Calculated properties

free-standing (100) slab of monoclinic (P21/c) HfO2 with 6 cation layers, -1.5% in-plane biaxial strain, unpassivated by LDA on r²SCAN+rVV10 geometries (remark: not checked against measurements) -> surface energy (mean of both faces, relative to the equally strained crystal) 2.09 J/m2, energy relative to the bulk monoclinic (P21/c) phase without strain 576.5 meV per cation, energy of the equally strained crystal that it was cut from relative to the bulk monoclinic (P21/c) phase without strain 2.6 meV per cation, magnitude of the difference between its faces' vacuum levels 0.00 eV
freestanding (101)-oriented tetragonal Hf0.5Zr0.5O2 (P42/nmc) thin film with a thickness of 3 cation layers, 4 H2O adsorbed on each side of the slab per 45 Å² cell, Hf and Zr on alternating planes, indexed to a 3.6 × 3.6 × 5.2 Å bulk cell by HSE06 on r²SCAN+rVV10 geometries (remark: the same calculation in r2SCAN+rVV10 missed its lab check; it may have no barrier to the lower form; only metastable) -> surface energy (mean of both faces, relative to the crystal and free H2O at 0 K) -0.20 J/m2, energy change from the bare film (per H2O taken up, negative if favorable) -0.958 eV
antipolar o-ZrO2 (210) film (Pbca, freestanding, 3 cation layers thick), bare slab, Miller indices for a 10.1 × 5.3 × 5.1 Å cell by r²SCAN on r²SCAN+rVV10 geometries (remark: not checked against measurements; it may have no barrier to the lower form; only metastable) -> surface energy (mean of both faces) 1.81 J/m2, energy relative to the bulk monoclinic (P21/c) phase 1437.8 meV per cation, magnitude of the difference between its faces' vacuum levels 0.26 eV